| Compound | Method | Remark | Minimum Ta-Ta internuclear distance [Å] |
|---|---|---|---|
| Σ37 (743)[-111] symmetric tilt grain boundary in bcc Ta | r2SCAN | may include another fault beside the boundary; may depend on the cell's size | 2.73 |